Simulation summary

## aqueous half-reaction [GeCl2(OH)2(H2O)] + 2 e⁻ ⇌ [GeCl2(OH)2]²⁻ + H2O
ωB97M-V/C-PCM//B3LYP-D4 with no outer waters and a literature proton hydration energy results
remark: the same calculation in ωB97M-V/SMD missed its lab check
E° vs SHE: -0.23 V

## aqueous half-reaction [TeOF3(OH)2]⁻ + 2 H⁺ + 2 e⁻ ⇌ [TeF3(OH)2]⁻ + H2O
LC-ωPBE-D3(BJ)/SMD//B3LYP-D4 with no outer waters results
remark: the same calculation in ωB97M-V/SMD missed its lab check; the method's mean absolute error on like measurements is 0.44 V
E° vs SHE: 1.14 V

## aqueous [TiF(OH)(H₂O)₄]²⁺/⁺ couple
r²SCAN-D4/SMD//B3LYP-D4 with 12 explicit outer waters results
remark: the method's mean absolute error on like measurements is 0.30 V; a structure keeps a stray imaginary mode
E° vs SHE: -0.39 V

## aqueous reduction [WOCl(OH)₂(H₂O)₂] + H⁺ + e⁻ → [WCl(OH)₃(H₂O)₂]
ωB97M-V/C-PCM//B3LYP-D4 with no outer waters results
remark: the same calculation in ωB97M-V/SMD missed its lab check
E° vs SHE: -0.56 V

## the aqueous half-reaction [Cu(NH3)2(H2O)4]³⁺ + e⁻ ⇌ [Cu(NH3)2(H2O)4]²⁺
ωB97M-V/SMD//B3LYP-D4 with no outer waters and a literature proton hydration energy results
remark: this method missed its lab check; the method's mean absolute error on like measurements is 0.49 V
E° vs SHE: 3.32 V

## the aqueous half-reaction [TiF2(OH)3(H2O)]⁻ + e⁻ ⇌ [TiF2(OH)3(H2O)]²⁻
ωB97M-V/SMD//B3LYP-D4 with 12 explicit outer waters results
remark: the method's mean absolute error on like measurements is 0.19 V
E° vs SHE: -0.78 V

## aqueous half-reaction [TiOCl(H2O)4]⁺ + e⁻ ⇌ [TiCl(OH)2(H2O)3]
PBE0-D3(BJ)/SMD//B3LYP-D4 with no outer waters and a literature proton hydration energy results
remark: the same calculation in ωB97M-V/SMD missed its lab check; the method's mean absolute error on like measurements is 0.38 V
E° vs SHE: -0.26 V

## aqueous redox pair [CuF₃(H₂O)₃] / [CuF₃(H₂O)]⁻ + 2 H₂O
ωB97M-V/C-PCM//B3LYP-D4 with no outer waters and a literature proton hydration energy results
remark: the same calculation in ωB97M-V/SMD missed its lab check
E° vs SHE: 2.70 V